Relaxed structures from a DFT study of B on Si's site next to vanadium (V, which isn't a vacancy) on Si's site in SiC (P63mc)

They can include metastable forms and reference structures, such as a clean host or a free molecule. Learned potentials proposed many of the starting structures, and made any amorphous part.

A periodic cell (BC200Si198V, charge -1, net moment 1 μB), relaxed in DD-r2SCAN (15.1% exact exchange):
400
Lattice="15.3472 0 0 -7.6736 13.291 0 0 0 20.0951" pbc="T T T"
Si 0 0.002 0.002
Si 3.069 0.002 0.002
Si 6.138 0.001 0.001
Si 9.208 0 0.001
Si 12.278 0.002 0.003
Si -1.534 2.659 0.003
Si 1.533 2.659 0.003
Si 4.602 2.659 0.002
Si 7.673 2.659 0.001
Si 10.745 2.658 0.003
Si -3.068 5.316 0.002
Si -0.001 5.316 0.002
Si 3.068 5.316 0.001
Si 6.138 5.317 0
Si 9.209 5.317 0
Si -4.604 7.975 0
Si -1.534 7.974 0.002
Si 1.533 7.973 0.002
Si 4.603 7.974 0
Si 7.673 7.975 0
Si -6.139 10.634 0
Si -3.069 10.633 0.001
Si 0 10.633 0.001
Si 3.069 10.633 0.001
Si 6.139 10.633 0.001
C 0 0.002 1.886
C 3.069 0.003 1.886
C 6.138 0.001 1.884
C 9.209 0.001 1.884
C 12.279 0.003 1.888
C -1.533 2.66 1.885
C 1.533 2.66 1.884
C 4.602 2.659 1.886
C 7.673 2.659 1.884
C 10.746 2.658 1.887
C -3.068 5.316 1.885
C -0.001 5.315 1.884
C 3.068 5.317 1.884
C 6.139 5.317 1.883
C 9.209 5.317 1.883
C -4.604 7.975 1.882
C -1.533 7.974 1.885
C 1.533 7.974 1.886
C 4.604 7.975 1.883
C 7.674 7.975 1.883
C -6.139 10.634 1.883
C -3.069 10.634 1.884
C 0 10.633 1.884
C 3.069 10.634 1.885
C 6.139 10.634 1.884
Si -0.001 1.776 2.524
Si 3.063 1.777 2.523
Si 6.137 1.774 2.515
Si 9.21 1.773 2.515
Si 12.285 1.777 2.526
Si -1.532 4.428 2.523
Si 1.533 4.43 2.521
Si 4.602 4.431 2.515
Si 7.674 4.431 2.514
Si 10.744 4.431 2.515
Si -3.068 7.089 2.513
Si 0 7.082 2.523
Si 3.068 7.088 2.515
Si 6.138 7.089 2.513
Si 9.209 7.089 2.513
Si -4.604 9.748 2.513
Si -1.534 9.746 2.515
Si 1.534 9.746 2.515
Si 4.604 9.747 2.514
Si 7.674 9.748 2.513
Si -6.139 12.407 2.515
Si -3.071 12.407 2.515
Si 0 12.406 2.514
Si 3.071 12.407 2.516
Si 6.14 12.407 2.516
C -0.001 1.775 4.408
C 3.059 1.78 4.413
C 6.136 1.775 4.404
C 9.209 1.774 4.402
C 12.29 1.78 4.419
C -1.533 4.429 4.408
C 1.534 4.432 4.402
C 4.604 4.432 4.402
C 7.674 4.432 4.402
C 10.744 4.432 4.401
C -3.069 7.091 4.399
C 0 7.078 4.412
C 3.07 7.089 4.402
C 6.139 7.09 4.402
C 9.209 7.09 4.402
C -4.604 9.748 4.401
C -1.534 9.746 4.404
C 1.534 9.746 4.404
C 4.605 9.748 4.403
C 7.674 9.748 4.402
C -6.139 12.406 4.401
C -3.072 12.408 4.404
C 0 12.406 4.403
C 3.071 12.407 4.404
C 6.14 12.406 4.403
Si 0.001 0.006 5.026
Si 3.065 0.008 5.029
Si 6.137 0.002 5.025
Si 9.209 0.002 5.025
Si 12.282 0.007 5.028
Si 4.596 2.66 5.028
Si 7.673 2.659 5.024
Si 10.749 2.659 5.026
Si -3.065 5.318 5.024
Si 3.065 5.315 5.027
Si 6.137 5.317 5.024
Si 9.211 5.317 5.024
Si -4.602 7.976 5.023
Si -1.531 7.969 5.028
Si 1.531 7.969 5.028
Si 4.602 7.975 5.024
Si 7.674 7.976 5.024
Si -6.138 10.636 5.024
Si -3.069 10.635 5.024
Si 0 10.633 5.025
Si 3.069 10.634 5.025
Si 6.139 10.636 5.025
Si -1.514 2.671 5.079
Si 1.516 2.672 5.065
Si 0.002 5.296 5.065
C 0.004 -0.001 6.904
C 3.058 0.015 6.909
C 6.137 0.003 6.908
C 9.211 0.003 6.908
C 12.287 0.011 6.909
C 1.447 2.715 6.939
C 4.588 2.663 6.909
C 7.673 2.661 6.907
C 10.754 2.661 6.903
C 0.004 5.216 6.938
C -3.07 5.326 6.898
C 3.07 5.319 6.906
C 6.138 5.318 6.907
C 9.21 5.319 6.908
C -4.603 7.978 6.905
C -1.529 7.961 6.908
C 1.53 7.962 6.908
C 4.604 7.975 6.907
C 7.674 7.976 6.907
C -6.138 10.635 6.906
C -3.07 10.635 6.907
C 0 10.632 6.908
C 3.07 10.633 6.907
C 6.14 10.635 6.909
C -1.443 2.713 6.973
Si 1.512 0.932 7.53
Si 4.596 0.893 7.533
Si 7.673 0.889 7.535
Si 10.751 0.893 7.533
Si 13.836 0.912 7.53
Si 3.023 3.546 7.53
Si 6.129 3.545 7.534
Si 9.216 3.545 7.535
B 0.032 3.567 7.521
Si 12.307 3.558 7.525
Si -1.508 6.163 7.53
Si 1.512 6.166 7.53
Si 4.598 6.2 7.534
Si 7.674 6.202 7.535
Si 10.749 6.205 7.534
Si -3.064 8.855 7.534
Si 0 8.854 7.533
Si 3.064 8.854 7.534
Si 6.138 8.862 7.535
Si 9.211 8.863 7.534
Si -4.608 11.529 7.534
Si -1.535 11.521 7.534
Si 1.535 11.52 7.535
Si 4.607 11.525 7.537
Si 7.676 11.525 7.536
C 0.076 3.604 9.253
C 13.819 0.779 9.409
C 1.534 0.886 9.423
C 4.605 0.888 9.425
C 7.673 0.887 9.425
C 10.745 0.889 9.425
C 3.078 3.548 9.422
C 6.137 3.546 9.424
C 9.199 3.545 9.425
C 12.209 3.609 9.391
C -1.536 6.211 9.422
C 1.544 6.217 9.422
C 4.605 6.203 9.425
C 7.672 6.203 9.425
C 10.735 6.222 9.425
C -3.069 8.865 9.425
C 0.001 8.865 9.425
C 3.069 8.86 9.425
C 6.139 8.858 9.426
C 9.208 8.861 9.425
C -4.603 11.521 9.425
C -1.534 11.521 9.425
C 1.534 11.52 9.426
C 4.596 11.504 9.427
C 7.683 11.501 9.427
V -1.487 2.663 9.921
Si 3.067 0.005 10.041
Si 6.137 0.002 10.044
Si 9.209 0.003 10.044
Si 1.518 2.675 10.006
Si 4.601 2.661 10.041
Si 7.67 2.66 10.044
Si 10.745 2.666 10.042
Si -3.075 5.337 10.044
Si 0.007 5.309 10.006
Si 3.066 5.317 10.04
Si 6.137 5.317 10.043
Si 9.209 5.319 10.043
Si -4.605 7.982 10.045
Si -1.534 7.974 10.04
Si 1.535 7.975 10.041
Si 4.603 7.973 10.044
Si 7.674 7.975 10.044
Si -6.134 10.628 10.046
Si -3.069 10.635 10.043
Si 0 10.634 10.044
Si 3.066 10.627 10.045
Si 6.139 10.63 10.045
Si -7.657 13.272 10.048
Si 4.598 13.276 10.047
C 3.069 0 11.928
C 6.138 0.001 11.93
C 9.208 0 11.93
C 13.813 2.644 11.947
C 1.528 2.662 11.91
C 4.603 2.659 11.928
C 7.672 2.658 11.93
C 10.74 2.659 11.928
C -3.071 5.32 11.93
C -0.001 5.309 11.91
C 3.069 5.317 11.928
C 6.138 5.317 11.93
C 9.208 5.317 11.93
C -4.603 7.976 11.932
C -1.535 7.975 11.928
C 1.533 7.974 11.929
C 4.603 7.974 11.93
C 7.674 7.974 11.93
C -6.136 10.63 11.933
C -3.069 10.634 11.93
C -0.001 10.633 11.93
C 3.067 10.63 11.932
C 6.139 10.631 11.931
C -7.669 13.283 11.934
C 4.6 13.285 11.932
Si 0 1.773 12.548
Si 3.062 1.776 12.546
Si 12.28 1.773 12.548
Si -1.533 4.421 12.538
Si 1.529 4.428 12.545
Si -0.001 7.08 12.546
Si 6.136 1.773 12.557
Si 9.208 1.774 12.556
Si 4.601 4.43 12.555
Si 7.673 4.431 12.556
Si 10.745 4.43 12.555
Si -3.068 7.088 12.557
Si 3.067 7.087 12.555
Si 6.138 7.088 12.557
Si 9.209 7.089 12.557
Si -4.603 9.746 12.559
Si -1.535 9.746 12.556
Si 1.533 9.744 12.558
Si 4.603 9.746 12.557
Si 7.674 9.747 12.558
Si -6.137 12.403 12.559
Si -3.071 12.407 12.556
Si -0.001 12.405 12.557
Si 3.068 12.403 12.559
Si 6.139 12.405 12.557
C 0.004 1.768 14.448
C 3.068 1.773 14.443
C 6.138 1.772 14.449
C 9.207 1.772 14.449
C 12.273 1.768 14.449
C -1.535 4.43 14.441
C 1.533 4.429 14.442
C 4.604 4.43 14.448
C 7.673 4.43 14.449
C 10.743 4.429 14.448
C -3.07 7.089 14.449
C -0.001 7.086 14.443
C 3.069 7.088 14.448
C 6.138 7.088 14.449
C 9.208 7.088 14.449
C -1.535 9.746 14.449
C 1.533 9.745 14.45
C 4.604 9.746 14.45
C 7.674 9.746 14.45
C -3.07 12.405 14.449
C -0.001 12.405 14.449
C 6.138 12.404 14.45
C -4.603 9.746 14.451
C -6.137 12.403 14.451
C 3.067 12.403 14.451
Si 0.001 0 15.069
Si 3.069 0.001 15.067
Si 6.138 0 15.069
Si 9.208 0 15.069
Si 12.276 0 15.069
Si -1.535 2.656 15.06
Si 1.533 2.657 15.066
Si 4.602 2.658 15.066
Si 7.673 2.658 15.069
Si 10.743 2.656 15.068
Si -3.067 5.314 15.065
Si -0.002 5.313 15.063
Si 3.067 5.315 15.066
Si 6.138 5.316 15.068
Si 9.209 5.315 15.069
Si -4.603 7.974 15.07
Si -1.534 7.973 15.067
Si 1.533 7.972 15.067
Si 4.603 7.974 15.069
Si 7.674 7.974 15.069
Si -6.138 10.632 15.07
Si -3.069 10.633 15.069
Si -0.001 10.632 15.069
Si 3.068 10.632 15.07
Si 6.138 10.633 15.07
C 0 -0.001 16.955
C 3.069 0.001 16.954
C 6.138 0 16.955
C 9.208 0 16.955
C 12.277 -0.001 16.955
C -1.535 2.657 16.95
C 1.535 2.658 16.953
C 4.603 2.658 16.953
C 7.673 2.658 16.955
C 10.742 2.658 16.955
C -3.069 5.315 16.952
C -0.001 5.315 16.951
C 3.068 5.316 16.952
C 6.138 5.316 16.954
C 9.208 5.316 16.954
C -4.604 7.974 16.955
C -1.534 7.974 16.953
C 1.534 7.974 16.953
C 4.603 7.974 16.954
C 7.673 7.974 16.954
C -6.139 10.632 16.956
C -3.069 10.633 16.955
C 0 10.633 16.955
C 3.069 10.632 16.955
C 6.138 10.632 16.955
Si 1.534 0.887 17.583
Si 4.603 0.887 17.583
Si 7.673 0.886 17.583
Si 10.743 0.886 17.584
Si 13.812 0.887 17.582
Si -0.001 3.543 17.581
Si 3.068 3.544 17.583
Si 6.138 3.544 17.583
Si 9.209 3.544 17.584
Si 12.279 3.543 17.582
Si -1.534 6.201 17.582
Si 1.533 6.201 17.582
Si 4.603 6.202 17.582
Si 7.673 6.202 17.583
Si 10.744 6.201 17.583
Si -3.069 8.86 17.583
Si 0 8.86 17.583
Si 3.068 8.86 17.583
Si 6.138 8.86 17.583
Si 9.208 8.86 17.583
Si -4.604 11.52 17.583
Si -1.535 11.519 17.584
Si 1.534 11.519 17.584
Si 4.604 11.519 17.584
Si 7.673 11.519 17.584
C 1.534 0.887 19.473
C 4.604 0.887 19.474
C 7.673 0.886 19.474
C 10.743 0.886 19.474
C 13.812 0.887 19.474
C -0.001 3.544 19.472
C 3.069 3.544 19.473
C 6.138 3.544 19.474
C 9.209 3.544 19.475
C 12.278 3.544 19.473
C -1.535 6.202 19.472
C 1.534 6.202 19.473
C 4.603 6.202 19.473
C 7.673 6.202 19.473
C 10.744 6.202 19.473
C -3.069 8.861 19.474
C 0 8.861 19.473
C 3.068 8.86 19.474
C 6.138 8.861 19.473
C 9.208 8.861 19.473
C -4.604 11.52 19.474
C -1.535 11.519 19.474
C 1.534 11.519 19.474
C 4.604 11.52 19.475
C 7.673 11.52 19.474

A periodic cell (BC200Si198V, charge -2, net moment 2 μB), relaxed in DD-r2SCAN (15.1% exact exchange):
400
Lattice="15.3472 0 0 -7.6736 13.291 0 0 0 20.0951" pbc="T T T"
Si -0.001 0.002 0.003
Si 3.068 0.002 0.002
Si 6.138 0.001 0.001
Si 9.208 0.001 0.001
Si 12.278 0.003 0.004
Si -1.534 2.659 0.005
Si 1.533 2.659 0.004
Si 4.602 2.659 0.003
Si 7.673 2.659 0.001
Si 10.745 2.658 0.004
Si -3.068 5.316 0.003
Si -0.001 5.315 0.004
Si 3.068 5.316 0.003
Si 6.138 5.317 0.001
Si 9.208 5.317 0.002
Si -4.604 7.975 0
Si -1.534 7.974 0.002
Si 1.534 7.973 0.003
Si 4.603 7.975 0.001
Si 7.673 7.975 0
Si -6.14 10.634 0
Si -3.07 10.633 0.001
Si 0 10.633 0.001
Si 3.069 10.633 0.001
Si 6.138 10.634 0.002
C 0 0.003 1.886
C 3.069 0.003 1.884
C 6.138 0.001 1.883
C 9.207 0 1.882
C 12.278 0.003 1.887
C -1.534 2.66 1.885
C 1.532 2.659 1.885
C 4.602 2.658 1.885
C 7.673 2.659 1.883
C 10.745 2.658 1.887
C -3.068 5.316 1.886
C -0.001 5.315 1.885
C 3.069 5.317 1.884
C 6.138 5.317 1.884
C 9.208 5.317 1.883
C -4.604 7.975 1.882
C -1.533 7.974 1.884
C 1.533 7.974 1.885
C 4.604 7.975 1.884
C 7.673 7.975 1.883
C -6.139 10.633 1.882
C -3.069 10.634 1.883
C 0 10.633 1.883
C 3.069 10.633 1.883
C 6.139 10.633 1.883
Si -0.002 1.777 2.528
Si 3.063 1.776 2.524
Si 6.137 1.773 2.516
Si 9.209 1.773 2.515
Si 12.286 1.777 2.53
Si -1.532 4.427 2.528
Si 1.532 4.43 2.523
Si 4.602 4.431 2.517
Si 7.674 4.431 2.515
Si 10.744 4.431 2.517
Si -3.068 7.088 2.515
Si 0 7.082 2.524
Si 3.068 7.088 2.517
Si 6.138 7.089 2.515
Si 9.209 7.089 2.515
Si -4.604 9.747 2.514
Si -1.535 9.745 2.516
Si 1.534 9.745 2.516
Si 4.604 9.748 2.515
Si 7.673 9.748 2.515
Si -6.139 12.407 2.515
Si -3.071 12.407 2.516
Si 0 12.405 2.515
Si 3.07 12.406 2.515
Si 6.139 12.407 2.517
C -0.002 1.776 4.41
C 3.06 1.778 4.41
C 6.136 1.773 4.403
C 9.208 1.772 4.4
C 12.29 1.78 4.419
C -1.533 4.428 4.41
C 1.535 4.431 4.402
C 4.604 4.431 4.403
C 7.674 4.431 4.403
C 10.743 4.432 4.401
C -3.069 7.091 4.398
C 0 7.079 4.41
C 3.07 7.089 4.403
C 6.139 7.089 4.403
C 9.208 7.089 4.402
C -4.604 9.748 4.4
C -1.535 9.745 4.403
C 1.534 9.745 4.403
C 4.604 9.747 4.403
C 7.674 9.748 4.402
C -6.137 12.405 4.398
C -3.071 12.407 4.403
C -0.001 12.405 4.402
C 3.069 12.406 4.4
C 6.139 12.405 4.401
Si 0.003 0.005 5.027
Si 3.065 0.008 5.03
Si 6.137 0.001 5.026
Si 9.209 0.001 5.026
Si 12.279 0.006 5.029
Si 4.596 2.658 5.03
Si 7.673 2.658 5.026
Si 10.748 2.657 5.029
Si -3.064 5.317 5.027
Si 3.064 5.314 5.03
Si 6.137 5.316 5.027
Si 9.212 5.315 5.028
Si -4.601 7.975 5.025
Si -1.531 7.968 5.03
Si 1.53 7.969 5.03
Si 4.602 7.975 5.027
Si 7.674 7.976 5.026
Si -6.138 10.636 5.025
Si -3.069 10.634 5.026
Si -0.001 10.632 5.026
Si 3.068 10.634 5.026
Si 6.139 10.637 5.028
Si -1.514 2.671 5.098
Si 1.517 2.671 5.068
Si 0.001 5.296 5.068
C 3.059 0.014 6.908
C 6.136 0.001 6.908
C 9.208 0.001 6.907
C 12.279 0.005 6.898
C 1.456 2.713 6.934
C 4.591 2.662 6.907
C 7.671 2.659 6.906
C 10.748 2.658 6.898
C 0.007 5.222 6.934
C -3.07 5.327 6.893
C 3.071 5.318 6.907
C 6.139 5.317 6.908
C 9.21 5.317 6.909
C -4.604 7.977 6.905
C -1.529 7.96 6.908
C 1.53 7.962 6.907
C 4.604 7.975 6.908
C 7.674 7.976 6.908
C -6.137 10.633 6.905
C -3.07 10.633 6.907
C -0.001 10.631 6.908
C 3.068 10.631 6.906
C 6.14 10.635 6.909
C -7.666 13.286 6.893
C -1.448 2.709 6.985
Si 1.508 0.933 7.532
Si 4.595 0.892 7.534
Si 7.673 0.887 7.536
Si 10.753 0.892 7.534
Si 13.834 0.898 7.541
Si 3.026 3.543 7.535
Si 6.13 3.543 7.536
Si 9.215 3.542 7.539
B 0.051 3.575 7.541
Si 12.298 3.558 7.541
Si -1.508 6.157 7.532
Si 1.511 6.167 7.535
Si 4.598 6.2 7.536
Si 7.675 6.201 7.537
Si 10.752 6.203 7.538
Si -3.063 8.853 7.535
Si 0 8.851 7.534
Si 3.063 8.854 7.536
Si 6.138 8.863 7.537
Si 9.212 8.863 7.536
Si -4.609 11.529 7.535
Si -1.536 11.519 7.535
Si 1.535 11.519 7.536
Si 4.605 11.527 7.539
Si 7.677 11.527 7.538
C 0.136 3.623 9.236
C 13.818 0.731 9.375
C 1.533 0.885 9.422
C 4.605 0.886 9.425
C 7.671 0.885 9.426
C 10.744 0.887 9.424
C 3.097 3.546 9.424
C 6.138 3.545 9.425
C 9.181 3.543 9.427
C 12.146 3.628 9.375
C -1.537 6.203 9.422
C 1.549 6.226 9.424
C 4.606 6.204 9.426
C 7.671 6.204 9.426
C 10.729 6.23 9.427
C -3.069 8.863 9.425
C 0 8.863 9.425
C 3.069 8.86 9.425
C 6.138 8.859 9.426
C 9.209 8.862 9.425
C -4.602 11.519 9.425
C -1.535 11.52 9.426
C 1.532 11.519 9.426
C 4.589 11.497 9.427
C 7.69 11.494 9.427
V -1.491 2.684 9.902
Si 3.06 0.007 10.038
Si 6.137 0.001 10.043
Si 9.214 0.004 10.042
Si 1.521 2.687 9.996
Si 4.605 2.661 10.041
Si 7.666 2.66 10.044
Si 10.738 2.675 10.037
Si 0.017 5.291 9.996
Si 3.066 5.315 10.038
Si 6.137 5.316 10.043
Si 9.209 5.317 10.041
Si 12.263 5.323 10.038
Si -4.607 7.982 10.045
Si -1.534 7.964 10.038
Si 1.537 7.975 10.041
Si 4.603 7.974 10.043
Si 7.674 7.975 10.043
Si -6.135 10.628 10.045
Si -3.07 10.633 10.043
Si -0.001 10.632 10.043
Si 3.066 10.626 10.044
Si 6.139 10.634 10.041
Si 4.615 13.279 10.037
Si 7.671 13.277 10.038
C 3.068 0.001 11.928
C 6.138 0 11.931
C 9.207 0 11.931
C 1.528 2.662 11.91
C 4.604 2.658 11.93
C 7.67 2.657 11.932
C 10.739 2.658 11.931
C -3.072 5.321 11.932
C -0.001 5.309 11.91
C 3.069 5.317 11.929
C 6.138 5.316 11.93
C 9.207 5.317 11.93
C -4.604 7.978 11.933
C -1.535 7.974 11.928
C 1.533 7.976 11.93
C 4.603 7.975 11.93
C 7.673 7.975 11.931
C -6.136 10.632 11.933
C -3.069 10.634 11.931
C -0.001 10.633 11.931
C 3.066 10.631 11.932
C 6.138 10.633 11.93
C -7.672 13.288 11.932
C 4.602 13.289 11.931
C -1.534 2.659 12.003
Si -0.016 1.783 12.547
Si 3.056 1.779 12.543
Si 12.295 1.783 12.548
Si -1.534 4.412 12.547
Si 1.525 4.425 12.542
Si -0.001 7.075 12.543
Si 6.136 1.773 12.557
Si 9.212 1.775 12.555
Si 4.6 4.43 12.553
Si 7.674 4.43 12.555
Si 10.748 4.428 12.552
Si -3.069 7.084 12.555
Si 3.066 7.086 12.553
Si 6.138 7.089 12.555
Si 9.21 7.088 12.555
Si -4.604 9.747 12.558
Si -1.535 9.744 12.554
Si 1.533 9.745 12.557
Si 4.603 9.748 12.555
Si 7.673 9.749 12.555
Si -6.143 12.409 12.555
Si -3.073 12.407 12.554
Si 0 12.406 12.555
Si 3.073 12.408 12.555
Si 6.139 12.412 12.552
C 3.068 1.773 14.444
C 1.532 4.43 14.445
C 4.603 4.431 14.448
C 7.673 4.431 14.449
C 0 7.088 14.444
C 3.069 7.089 14.448
C 6.138 7.089 14.449
C 9.208 7.089 14.45
C -1.535 9.747 14.449
C 4.603 9.747 14.449
C 7.673 9.747 14.45
C -3.07 12.405 14.449
C -0.001 12.405 14.449
C 0.009 1.767 14.457
C 6.137 1.772 14.45
C 9.205 1.772 14.45
C 12.268 1.767 14.457
C -1.535 4.442 14.457
C 10.743 4.43 14.451
C -3.071 7.091 14.45
C -4.604 9.747 14.451
C 1.533 9.747 14.45
C -6.138 12.404 14.45
C 3.067 12.404 14.45
C 6.138 12.406 14.451
Si 0.001 0.004 15.068
Si 3.067 0.003 15.065
Si 6.138 0 15.067
Si 9.208 0.001 15.067
Si 12.276 0.003 15.068
Si -1.535 2.659 15.054
Si 1.532 2.657 15.066
Si 4.601 2.658 15.065
Si 7.673 2.658 15.068
Si 10.744 2.656 15.068
Si -3.066 5.317 15.068
Si -0.003 5.316 15.066
Si 3.065 5.314 15.064
Si 6.138 5.316 15.067
Si 9.21 5.315 15.067
Si -4.603 7.975 15.068
Si -1.534 7.973 15.065
Si 1.532 7.973 15.065
Si 4.602 7.975 15.067
Si 7.673 7.975 15.067
Si -6.139 10.635 15.068
Si -3.07 10.633 15.068
Si -0.001 10.633 15.067
Si 3.068 10.634 15.068
Si 6.138 10.636 15.067
C -0.001 -0.001 16.957
C 3.069 0.001 16.953
C 6.138 0 16.955
C 9.208 0 16.955
C 12.277 -0.001 16.958
C -1.535 2.659 16.952
C 1.536 2.66 16.956
C 4.603 2.659 16.953
C 7.673 2.659 16.955
C 10.741 2.659 16.958
C -3.071 5.318 16.957
C 0.001 5.318 16.956
C 3.069 5.317 16.954
C 6.138 5.317 16.954
C 9.207 5.317 16.955
C -4.605 7.975 16.955
C -1.535 7.975 16.954
C 1.534 7.974 16.953
C 4.603 7.975 16.954
C 7.673 7.975 16.954
C -6.14 10.633 16.955
C -3.07 10.633 16.955
C -0.001 10.633 16.955
C 3.069 10.633 16.955
C 6.138 10.633 16.955
Si 1.533 0.888 17.583
Si 4.603 0.887 17.582
Si 7.673 0.887 17.582
Si 10.744 0.887 17.584
Si 13.812 0.888 17.582
Si -0.002 3.544 17.581
Si 3.068 3.545 17.583
Si 6.137 3.544 17.582
Si 9.209 3.544 17.584
Si 12.279 3.544 17.582
Si -1.535 6.201 17.583
Si 1.534 6.202 17.583
Si 4.602 6.202 17.582
Si 7.673 6.202 17.582
Si 10.743 6.202 17.584
Si -3.069 8.86 17.582
Si 0 8.86 17.582
Si 3.068 8.86 17.582
Si 6.138 8.861 17.582
Si 9.208 8.861 17.582
Si -4.605 11.52 17.582
Si -1.535 11.519 17.583
Si 1.534 11.519 17.582
Si 4.604 11.52 17.584
Si 7.673 11.52 17.584
C 1.534 0.887 19.474
C 4.604 0.887 19.473
C 7.673 0.887 19.473
C 10.743 0.887 19.475
C 13.812 0.887 19.474
C -0.001 3.545 19.474
C 3.069 3.545 19.475
C 6.138 3.545 19.474
C 9.208 3.545 19.476
C 12.278 3.544 19.474
C -1.535 6.203 19.474
C 1.534 6.203 19.475
C 4.603 6.203 19.473
C 7.673 6.203 19.473
C 10.743 6.203 19.475
C -3.069 8.861 19.474
C 0 8.861 19.473
C 3.068 8.86 19.474
C 6.138 8.861 19.473
C 9.208 8.861 19.473
C -4.604 11.52 19.473
C -1.535 11.519 19.473
C 1.534 11.519 19.473
C 4.604 11.52 19.476
C 7.673 11.52 19.475
